Simulation summary

BaGa(BO$_3$)F$_2$ (0001) (space group P6$_3$/m, No. 176), outermost layer GaBO$_3$, subsurface F, from the bulk band edges | r²SCAN | EA 1.7 eV
alpha-BeO (11$\bar{2}$0), outermost layer BeO, subsurface BeO, from the bulk band edges | r²SCAN | EA -0.9 eV; vs measured: BeO (P63mc): electron affinity 1.5 eV
Cu2Ga2Te3S (space group C2), (11-1) surface, ending in GaTe over Te, from the bulk band edges | r2SCAN+rVV10 | EA 4.1 eV
PtSnTe (110) (space group P2$_1$3, No. 198), outermost layer a half-occupied layer of Te, subsurface Pt$_2$SnTe, from the bulk band edges | HSE06 | EA 4.8 eV
SrIn2Se4 (space group Fddd), (010) surface, ending in half a plane of Sr over Se, In2Se2, Se and Sr, from the bulk band edges | HSE06 | EA 2.4 eV
PbBi4Te7 (space group P-3m1), (0001) surface, ending in Te over Bi, Te and Pb, from the bulk band edges | HSE06 | EA 4.4 eV
Ag$_2$CdSiSe$_2$S$_2$ (001) (space group C2, No. 5), outermost layer a half-occupied layer of Cd, subsurface Se, from the bulk band edges | HSE06 | EA 4.3 eV
GdO2 (space group C2/m), (110) surface, ending in O over Gd, from the bulk band edges | r²SCAN | EA 1.1 eV
NiInGaF$_6$ (11$\bar{2}$0) (space group P312, No. 149), outermost layer F, subsurface F and F, from the bulk band edges | r2SCAN+U | EA 3.2 eV
Pr2O2Se (space group P-3m1), (0001) surface, ending in O over Pr, from the bulk band edges | HSE06 (remark: 4f levels left out) | EA 1.8 eV
beta-Ni$_2$P$_2$O$_7$ (11$\bar{1}$), outermost layer a half-occupied layer of O, subsurface a half-occupied layer of O and P, from the bulk band edges | r2SCAN+U | EA 5.5 eV
TiNbSbO$_6$ (01$\bar{1}$) (space group P$\bar{1}$, No. 2), outermost layer O (out of NbO), subsurface O, O, Nb (out of NbO) and Sb, from the bulk band edges | HSE06 | EA 4.6 eV